DFT results

HSE06 hybrid DFT run on alpha-AlF3, molybdenum interstitial finished: shortest Mo–F separation, defect charge -2 = 1.98 Å, shortest Mo–F separation, defect charge -3 = 2.08 Å